1. BN (F-43m), C on N's site, charge +1, C3v symmetry, atom: the defect's C, with 3 B as neighbours: HSE06 at r2SCAN's lattice (remark: the structure may be metastable in r2SCAN) Einstein wavenumber ν̃_E in the stiffest direction with the remaining atoms held fixed 968 1/cm
2. amorphous Ga-Zn oxide (Ga:Zn = 1:2), O atom (bonded to 2 Ga and 2 Zn; 3.32 Å from the defect) at interstitial H (charge -1; as a hydroxyl; nearest metals Ga at 2.3 Å, Zn at 2.4 Å, Ga at 2.6 Å, Ga at 2.7 Å and Zn at 2.8 Å): HSE06 on r2SCAN geometries (remark: such values missed their lab check; a learned potential made the glass; it may ionize in a larger cell; metals trap two of the electrons, and in HSE06 such forms are almost never as stable as charge +1) C_Q(¹⁷O) -2.39 MHz
3. hydroxylated (0001) surface of α-Al2O3 with a bridging OH density of 15.3 nm⁻², Ta atom (in C12H29N3Ta; bonded to 3 N, and to 3 O of the surface) of the adsorbed product of the step O-H* + Ta(NtBu)(NEt2)3 → O-Ta(NtBu)(NEt2)2* + HNEt2, coverage = 0.73/nm2: r2SCAN ΔSCF on r2SCAN+rVV10 geometries (remark: its lab check passed, but had no case like this; its calibration, in a metal, may not carry over; the product may have lower forms; less sure for a transition metal in a compound) BE(Ta 4f7/2) relative to E_vac of the surface prior to adsorption (single-line experimental calibration) 28.30 eV
4. inward diffusion of O at the Co/Si-terminated CoSi2(110) surface, 1.2 O atoms/nm², from its most stable site on the surface to that up to 2.15 Å deep: BEEF-vdW + harmonic transition-state theory on rescaled rev-vdW-DF2 geometries and vibrations (remark: not checked against measurements; a lower route may have been missed) common logarithm of the first-order rate constant (s⁻¹) at 200 °C -23.6, common logarithm of the first-order rate constant (s⁻¹) at 300 °C -17.2, common logarithm of the first-order rate constant (s⁻¹) at 400 °C -12.8
5. reaction Ru(hfac)2(CO)2* → Ru(hfac)(CO)2* + hfac* on Ru(0001) precovered with 3.8 CO per nm², 1.59 nm² cell, hfac: hexafluoroacetylacetonate: RPBE//rev-vdW-DF2 (remark: a lower path may have been missed; DFT didn't follow the whole path; an earlier saddle may be higher) transition-state energy referenced to the vapor-phase reactant 2.20 eV
6. gaseous PhCOOH, name: benzoic acid: binary-encounter-Bethe (BEB) theory on G0W0 levels//ωB97X-D3(BJ) (remark: this method missed its lab check) maximum total electron-impact ionization cross section 18.5 Å²
7. a single Co adatom on monolayer WS2 under 1.5% of biaxial tension: rev-vdW-DF2 (remark: the same calculation in r2SCAN+rVV10 missed its lab check on barriers) ΔE_hop, easy direction 0.846 eV
8. ordered AlSb0.125As0.875 (F-43m), point defect Re(Al), ordered alloy, 16e site, 3 As + 1 Sb neighbours at a mean 2.49 Å: HSE06 hybrid DFT E_ZPL (electron capture, initial charge +1) 1.01 eV, relaxation energy for electron capture in charge state +1 0.09 eV, photoluminescence peak energy for radiative recombination of a conduction-band electron with the defect in charge state +1 0.92 eV, luminescence band width at 300 K for capture of an electron by the defect with charge +1 0.16 eV
9. trimethylsilylated α-cristobalite SiO2(101) (2.4 OSiMe3/nm², 2.4 OH/nm²), reacted SOCl2 (turned into CH3Cl2OS (with CH3 from the slab, on Si)), coverage = 0.61/nm2: r2SCAN on r2SCAN+rVV10 geometries (remark: one of several forms of this termination; other products may be lower) change in vacuum level on adsorption (after minus before) 0.66 eV
10. vacancy on an O site with Cl incorporated, near the interface of SiO2 on Si(001) (structure model 2), in the silicon, 0.8 Å away from interface 1: TASK (remark: one site in one model; shallow levels aren't counted; the passivant doesn't stay bonded at the defect) charge state of lowest formation energy with E_F at the silicon valence band edge 1 e, stable charge state at the Si CBM -1 e
11. Cl-terminated Si(100)-(2×1) (one Cl per dimer atom), C atom (in C13H17HfO; bonded to 3 C and Hf; one of 2 alike) of reacted Hf(MeCp)2Me(OMe) (split into C13H17ClHfO (with Cl from the slab, with no bond to the surface) and CH3 (on Si)), coverage = 0.42/nm2: r2SCAN ΔSCF on r2SCAN+rVV10 geometries (remark: not checked against measurements; other products may be lower) core-level C 1s binding-energy shift (relative to C bonded to 3 C and Hf in gaseous Hf(MeCp)2Me(OMe)) -0.51 eV, initial-state part of the C 1s shift (relative to C bonded to 3 C and Hf in gaseous Hf(MeCp)2Me(OMe)) 0.32 eV, final-state (screening) part of the C 1s shift (relative to C bonded to 3 C and Hf in gaseous Hf(MeCp)2Me(OMe)) -0.83 eV
12. adsorbed Cu monomer at a type-B step (triangular microfacet) on Os(0001): transition-state theory on r2SCAN+rVV10 (remark: this method missed its lab check on barriers) k_terrace per path for hopping (T = 25 °C) 3e+09 s⁻¹, k_terrace per path for hopping (T = 100 °C) 1.1e+10 s⁻¹, k_terrace per path for hopping (T = 250 °C) 5.2e+10 s⁻¹
13. amorphous Ga2O3, Ga atom (bonded to 5 O; 3.11 Å from the defect) at an O vacancy holding one H (charge +1; as H on metal; the missing O was bonded to 3 Ga; nearest metals Ga at 1.6 Å, Ga at 2.8 Å, Ga at 3.0 Å, Ga at 3.1 Å and Ga at 3.3 Å): LAK on r2SCAN geometries (remark: such values missed their lab check; a learned potential made the glass) NQCC C_Q for Ga-71 -16.8 MHz
14. wurtzite GaN (P63mc), Al on Ga's site next to Cd on Ga's site, charge 0, spin 1/2, about Cs symmetry: r2SCAN on HSE06 geometries N↑ − N↓ summed over all Al atoms 0.00 electrons, N↑ − N↓ summed over all Cd atoms 0.04 electrons, N↑ − N↓ summed over all Ga atoms -0.03 electrons, N↑ − N↓ summed over all N atoms 0.99 electrons
15. bare Ir(111) surface, O atom (bonded to H and C, and to Ir of the surface) of intact adsorbed tBuOH, coverage = 0.98/nm2: r2SCAN+rVV10 oxygen–hydrogen bond length 0.97 Å, oxygen–carbon bond length 1.48 Å, interatomic distance of the O-Ir bond (adsorbate to substrate) 2.24 Å, height above the topmost non-hydrogen atom of the adsorbate-free surface 2.3 Å
16. a-InGaO (In:Ga = 1:5), Ga atom (bonded to 5 O; to 4 O without the defect; 3.07 Å from the defect) at interstitial H (charge +1; as a hydroxyl; nearest metals Ga at 2.4 Å, Ga at 2.5 Å, Ga at 2.6 Å, Ga at 2.8 Å and Ga at 3.1 Å): r2SCAN meta-GGA (remark: such values missed their lab check; a learned potential made the glass; includes a lasting rearrangement of the glass) NQCC C_Q for Ga-71 -11.2 MHz, EFG asymmetry parameter η 0.88